Computed values

Compound  Space group  System  measured  Theory  Result
Fe2Co2PtNi7  Pmm2  +4.5% biaxial strain in the (001) plane  -  EAM (force field)  volume 11.3 Å³ per atom
Sr2ZrNbO6  P4/mmm, no. 123  -  -  MACE-MPA-0 (machine-learned potential)  lowest optical phonon at the zone centre (negative if imaginary) -80.50 cm⁻¹
Ti4H5  P-42m, no. 111  biaxially strained by -1.5% in the (001) plane  -  PBEsol  density of states within about 0.2 eV of the Fermi level 0.558 states/eV per atom; energy relative to the unstrained cell 1.661 meV/atom; mean in-plane stress, positive in tension -2.167 GPa
Co2NiPt2CuAl6  Pmm2  +2.4% uniaxial strain along [001]  -  PBEsol  volume 12.8 Å³ per atom
NbSiC2  P6_3mc, no. 186  -  -  PET-OMat-S (machine-learned potential)  elastic constant C44 41.45 GPa; Poisson's ratio (Hill average) 0.316; longitudinal speed of sound in a polycrystal 7.710 km/s; transverse speed of sound in a polycrystal 4.000 km/s; elastic Debye temperature 575.0 K
ZrSnGeSi3N8  R3m, no. 160  [0001] axis strained uniaxially by -1.2%  -  PBEsol  calculated band gap 1.08 eV
ordered In0.5Ga0.5Te  P3m1, no. 156  -  -  PET-OMat-S+D3(BJ) (machine-learned potential)  energy of formation -0.29 eV per atom
Janus SnSSe  -  -  -  PBE+D3(BJ)  volume 23.9 Å³ per atom
IrRh2Al3  C2/m  -1.2% biaxial strain in the (001) plane  -  LDA  calculated band gap 0.00 eV
Fe2Co2Pd3Ni  P2/m, no. 10  biaxially strained by -0.8% in the (001) plane  -  WC  net moment 1.41 μB per atom
hcp Sn  -  -  Sn (β, tetragonal, I41/amd): density 7.265 g/cm³ (293 K)  r2SCAN  density 7.288 g/cm³; mean distance to the nearest neighbour 3.334 Å; lattice constant a 3.406 Å; lattice constant c 5.385 Å; shortest distance from Sn to another atom 3.334 Å
ordered Na0.75Li0.25VO3  C2, no. 5  -  -  PBE+U  net moment 0.00 μB per atom